First-principles data

Calculations on gaseous Hf(NMe2)3(OSiH3)⁻ (doublet, anion of: tris(dimethylamido)(siloxo)hafnium) with ωB97X-D3(BJ) (remark: the ion is at best metastable) yield a highest Hirshfeld spin population on one dimethylamido ligand of 0.07 and a Hirshfeld spin population on the siloxo ligand of 0.12.